- Cu2O(100) with 5.6 bridging OH per nm² (a model of copper's native oxide), reaction O-H* + Mo(MeCp)(CO)2(NO) → O-Mo(CO)2(NO)* + MeCpH (Mo(MeCp)(CO)2(NO) = dicarbonyl(methylcyclopentadienyl)(nitrosyl)molybdenum), 1.43 nm² cell: r²SCAN+rVV10 H–C separation at the saddle point for the bond that forms 1.32 Å, Mo–O separation at the saddle point for the bond that forms 2.15 Å, O–H separation at the saddle point for the bond that breaks 1.29 Å, Mo-C interatomic distance at the TS geometry (min. of 5 bonds broken in the reaction) 2.47 Å, longest molybdenum–carbon distance in the transition state among the 5 such bonds broken in the reaction 3.10 Å, lower limit of the transition-state imaginary frequency 1029 cm⁻¹
- amorphous InGaO_x (In/Ga = 1/1), O atom (of those within 4 Å) whose 1s level changes most at an O vacancy (charge +2): r²SCAN (remark: such values missed their lab check; a learned potential made the glass; some sites include a lasting rearrangement of the glass) average magnitude of C_Q = e²qQ/h for ¹⁷O across 16 sites 4.15 MHz, 16-site minimum of the magnitude of C_Q = eQV_zz/h for O-17 1.85 MHz, largest absolute ¹⁷O quadrupole coupling constant C_Q among 16 sites 6.34 MHz, standard deviation (1σ) of the magnitude of the ¹⁷O quadrupolar coupling constant C_Q over 16 sites 1.39 MHz, unsigned ¹⁷O QCC (C_Q), avg. of the 4 O(2 In, 1 Ga) sites 4.82 MHz, unsigned ¹⁷O QCC (C_Q), avg. of the 6 O(1 In, 2 Ga) sites 4.51 MHz
- non-crystalline In–Ga–Zn oxide with [In]:[Ga]:[Zn] = 5:1:6, H atom (neighbours In at 2.13 Å (which has 5 O), In at 2.17 Å (4 O), In at 2.17 Å (5 O); nearest O at 2.55 and 2.56 Å) at interstitial H (charge -1; as H on metal; nearest metals In at 2.1 Å, In at 2.2 Å, In at 2.2 Å, In at 2.9 Å and Zn at 2.9 Å): r²SCAN (remark: such values missed their lab check, which had only other elements; a learned potential made the glass; usually not the lowest form at this charge) C_Q(²H) -0.014 MHz, electric-field-gradient (EFG) asymmetry η 0.26
- non-crystalline sp² BN, one Ar atom, diffusion bottleneck in a single cell, its center 2.09 Å from the closest atom of the guest-free glass, closest contact d(Ar–B) = 2.32 Å: r²SCAN+rVV10 (remark: the glass is a bond-switching model; bonds of the glass change; counted from a lower form of the glass; one of the path's saddles is unconfirmed, so the barrier may be too low) hop distance over the barrier 0.7 Å, net displacement of the most displaced host atom in the barrier-crossing event 1.1 Å, single-hop migration barrier from the shallower site (coarser settings) 0.46 eV, saddle-point energy of that single hop relative to its lower-energy endpoint (lower-precision settings) 0.93 eV
- interstitial H in amorphous InGaZnO4 (cooled at 3 K/ps), 168-atom sample no. 5: DD-PBE0 + transition-state theory with r²SCAN prefactors (remark: a learned potential made the glass; the activation energy is too high, to judge by measurements) log₁₀(D / cm² s⁻¹) in charge state +1 at 100 °C -15.6, log₁₀(D / cm² s⁻¹) in charge state +1 at 200 °C -12.6, log₁₀(D / cm² s⁻¹) in charge state +1 at 300 °C -10.7, log₁₀(D / cm² s⁻¹) in charge state +1 at 400 °C -9.4
- gaseous Y(SH)⁻, doublet, anion of: (sulfanyl)yttrium: ωB97X-D3(BJ) harmonic frequency 1 of 3 (lowest to highest) 250 cm⁻¹, harmonic frequency 2 of 3 (lowest to highest) 395 cm⁻¹, harmonic frequency 3 of 3 (lowest to highest) 2612 cm⁻¹
- SiMe3(NEt2) adsorbed on bare W(110), adsorbed as the whole molecule, 0.88 per square nanometre: vdW-DF2 (remark: the same calculation in r2SCAN+rVV10 missed its lab check) E_slab+ads − E_slab − E_ads,free -0.57 eV
- beta-Ga2O3 (C2/m), iron at the gallium position, Wyckoff position 4i, 6-fold coordinated by O, average bond length 2.00 Å: DD-RSH-CAM shortest Fe–O separation, defect charge +3 1.91 Å, magnitude of the Fe displacement from its lattice site for defect charge +3 0.20 Å, shortest Fe–O separation, defect charge +2 1.92 Å, magnitude of the Fe displacement from its lattice site for defect charge +2 0.22 Å, shortest Fe–O separation, defect charge 0 1.95 Å, magnitude of the Fe displacement from its lattice site for defect charge 0 0.02 Å
- PbNiLu (P-62m), after r2SCAN structural relaxation: HSE06 + Boltzmann transport with a constant relaxation time (remark: the same calculation in r2SCAN missed its lab check on Hall coefficients for a constant mean free path; so anisotropic that a polycrystal's value can lie far from the mean) ordinary low-field Hall coefficient RH for B ∥ a at 295 K (negative for electrons) 1.38 ×10⁻¹⁰ m³/C, ordinary weak-field Hall coefficient at 295 K with the field along the c axis (negative for electron-like carriers) 43.2 ×10⁻¹⁰ m³/C, directionally averaged low-field Hall coefficient R0 at T = 295 K 15.3 ×10⁻¹⁰ m³/C
- free-standing rock-salt (Fm-3m) MgO(100) slab with 8 cation layers, 1:1 replacement of oxygen by NH, 2 per side in a 35 Å² (2×2) cell: PBEsol on r²SCAN+rVV10 geometries (remark: not checked against measurements) surface energy γ (mean of both faces, relative to the crystal and free NH3 and H2O at 0 K) 2.5 J/m2, energy relative to the bulk rock salt (Fm-3m) phase and free NH3 and H2O at 0 K 342.1 meV per cation, reaction energy relative to the bare film per O replaced by NH, with NH3 consumed and H2O released (negative if favorable) 1.642 eV
- bare Mo(110) surface, reaction SiMe2(nBu)(NMe2) → SiMe2(nBu)* + NMe2* (SiMe2(nBu)(NMe2) = butyl(dimethylamino)dimethylsilane), in-plane cell area 1.12 nm², pressure of the gas 10 Pa: transition-state theory on rev-vdW-DF2//r²SCAN+rVV10 (remark: this method missed its lab check on sticking probabilities; crowded by its periodic images; with estimated vibrations) base-10 logarithm of the unimolecular rate constant from the adsorbed state in s⁻¹ at 250 °C 7.5
- T-phase (P4mm) BaTiO3 (001) layer between two grounded Pt (001) contacts, 17 cation planes thick, ending in TiO2, at -2% biaxial strain, fcc Pt strained to fit the film, abrupt single-domain model, planes counted from the interface that the polarization points away from: r²SCAN+rVV10 (remark: not checked against measurements) layer-averaged cation Bader charge (cation layer 1) 2.19 e, layer-averaged cation Bader charge (cation layer 2) 1.57 e, layer-averaged cation Bader charge (cation layer 3) 2.28 e, layer-averaged cation Bader charge (cation layer 4) 1.56 e, layer-averaged cation Bader charge (cation layer 5) 2.28 e, layer-averaged cation Bader charge (cation layer 6) 1.56 e
- amorphous HfO2 surface with OH at an areal density of 6.7 nm⁻², F atom (bonded to Hf of the surface) of reacted XeF2 (split into Xe (with no bond to the surface) and 2 × F (on Hf)), at a coverage of 0.84/nm²: PBEsol ΔSCF on r²SCAN+rVV10 geometries (remark: not checked against measurements; one small patch, and a learned potential made the glass; other products may be lower) F 1s binding energy shift relative to F bonded to Xe in gas-phase XeF2 -3.67 eV
- hydroxylated (101) surface of α-cristobalite SiO2, 4.9 OH nm⁻², all single silanols, reaction O-AlMe2* + H → O-AlMe(CH2)* + H2 (hydrogen abstraction by a radical; following O-H* + AlMe3 → O-AlMe2* + CH4; the grafted Al is bonded to one O and one OH of the surface), 1.63 nm² supercell: RPBE//r²SCAN+rVV10 (remark: not checked against measurements) E_ads of the unreacted molecule (negative = bound) 0.06 eV, overall reaction energy, from separated reactants to separated products -0.25 eV, product-complex energy relative to the separated reactants (products adsorbed, not yet desorbed) -0.22 eV, E_des (product) -0.03 eV
- amorphous GaZnO_x (Ga/Zn = 2/1), Ga atom (bonded to 4 O at 1.82 to 1.87 Å) (the higher in coupling of 2 such), sample 1, generated by quenching, no defect introduced: r²SCAN (remark: such values missed their lab check; a learned potential made the glass) C_Q (e²qQ/h) of ⁷¹Ga 17.2 MHz, electric-field-gradient (EFG) asymmetry η 0.76
- splitting of a free GaClBr2 molecule into neutral GaClBr and Br fragments: ωB97M-V//ωB97X-D3(BJ) (remark: not checked against measurements) bond dissociation energy at 0 K 3.43 eV
- gas-phase dissociative electron attachment e⁻ + SnMe2Br → SnMe2 + Br⁻: ωB97M-V//ωB97X-D3(BJ) (remark: not checked against measurements) 0 K thermochemical limit for the reaction -0.84 eV
- the gas-phase ion-pair formation e⁻ + MoO2F2 → MoOF2⁺ + O⁻ + e⁻: ωB97M-V//ωB97X-D3(BJ) (remark: not checked against measurements; unsure, as CCSD(T) disagrees) 0 K thermochemical limit for the reaction 14.21 eV
- gaseous SnCl3(OiPr), name: trichloro(isopropoxo)tin: ωB97M-V//ωB97X-D3(BJ) Cl 3p character of the added electron's orbital in the geometry-optimised anion 43 %, Sn 5s character of the added electron's orbital in the geometry-optimised anion 33 %, Sn 5p character of the added electron's orbital in the geometry-optimised anion 15 %, rms radius of the anion orbital holding the extra electron after geometry relaxation 2.3 Å
- dissociative attachment (e + Sn(SiH3) → SiH3⁻ + Sn, gas phase): r²SCAN-D4//ωB97X-D3(BJ) (remark: not checked against measurements; an atom's spin-orbit lowering may be too small) 0 K thermochemical limit for the reaction 0.82 eV
- aqueous cleavage of the Hf-O bond of Hf(OH)3-OTi(OH)3 (a cluster model of doped or mixed HfO2) by H2O2 (keeping its O-O bond), pathway with the entering group first bound to the metal, at 1 M etchant with 3 more explicit waters: LC-ωPBE-D3(BJ)/SMD//B3LYP-D4 (remark: this method missed its lab check; the change with temperature is unreliable; the metal has fewer neighbors than in many solids, so may react far more easily than its film; the metal may hold too few waters; ωB97M-V's barriers on metals are below measured ones; forms with a further bridge, which can be much lower, were left out) log10 k (Eyring, per bond, k in s⁻¹, 80 °C, 1 M etchant) 2.4
- NH3* + O* → NH2* + OH* over Rh(111) at an O precoverage of 9.9 per nm², supercell area of 1.01 nm²: rev-vdW-DF2 (remark: the layer rearranges into a higher form than its reference, and a lower one may exist; the search may have missed a lower arrangement of the layer) nitrogen-hydrogen distance in the activated complex (bond being broken) 2.04 Å, r(H···O) of the newly forming bond in the transition structure 0.99 Å, ν_imag of the transition state (magnitude, slab frozen) 204 cm⁻¹, q_ads(TS), net Bader charge -0.57 e, ZPVE correction to the forward barrier height -0.11 eV
- Si(100)-(2×1), with one H on each dimer atom, reaction Si-H* + EtOH → Si-OEt* + H2 (EtOH = ethanol), 1.18 nm² cell, gas at 10 Pa: transition-state theory on rev-vdW-DF2//r²SCAN+rVV10 (remark: this method missed its lab check on sticking probabilities; with estimated vibrations) log10 of net reaction events per site per second at 150 °C, disregarding competing reactions -11.4, log10 of net reaction events per site per second at 250 °C, disregarding competing reactions -9.1, log10 of net reaction events per site per second at 350 °C, disregarding competing reactions -7.6, log10 of net reaction events per site per second at 450 °C, disregarding competing reactions -6.4
- polar Pca2₁ HfO2 with cation-site fractions of 6.25% Al and 6.25% Ta, (001) film, 0% biaxial strain, one Hf28Al2Ta2O64 SQS: LDA (remark: not checked against measurements) theoretical band gap (counting any defect levels) 3.8 eV